Formula & Symmetry & Theory & Elastic Debye temperature [K] \\
\hline
Zn$_{2}$CuLaGe & Imm2 & PET-OMat-S (machine-learned potential) & 285.7 \\